DFT results

DFT (PBEsol) run on Nb2O5 (space group Pmmn) finished: heat of formation = -2.70 eV/atom [measured: Nb2O5 (phase not stated): formation enthalpy -1901 kJ/mol (298 K)]
DFT (PBEsol) run on HfZr (space group P-6m2) finished: heat of formation = 0.00 eV/atom
r2SCAN meta-GGA run on Zr5HfCN5 (space group Cm, No. 8) finished: heat of formation = -1.87 eV/atom
DFT-LDA run on 2H-PbI2 (remark: doubtful: it includes the strain energy of another functional's geometry) finished: heat of formation = -0.96 eV/atom [measured: formation enthalpy -175.48 kJ/mol (298 K)]
DFT (PBEsol) run on Ti2Ag4K3CsTe8 (space group Amm2, No. 38) finished: heat of formation = -0.67 eV/atom
DFT-LDA run on Al3In2P4As (space group R3m, No. 160) (remark: doubtful: it includes the strain energy of another functional's geometry) finished: heat of formation = -0.41 eV/atom
PET-OMat-S+D3(BJ) (machine-learned potential) run on Mo2Se3Te (space group Cm) finished: heat of formation = -0.57 eV/atom
vdW-DF2 run on WMoTe4 (space group Cm) (remark: doubtful: it includes the strain energy of another functional's geometry) finished: heat of formation = 0.20 eV/atom